Al [Fm-3m], under a constant hydrostatic pressure of 4 GPa, in tension along [111], other stresses relaxed, stress and strain counted from the hydrostatic state by r2SCAN meta-GGA => distance between the Al-Al neighbours that the load stretches most (at 0% tensile strain) 2.783 Å, distance between the Al-Al neighbours that the load stretches most (at 1% tensile strain) 2.800 Å, distance between the Al-Al neighbours that the load stretches most (at 2.5% tensile strain) 2.824 Å, distance between the Al-Al neighbours that the load stretches most (at 5% tensile strain) 2.867 Å, distance between the Al-Al neighbours that the load stretches most (at 7.5% tensile strain) 2.910 Å, distance between the Al-Al neighbours that the load stretches most (at 10% tensile strain) 2.955 Å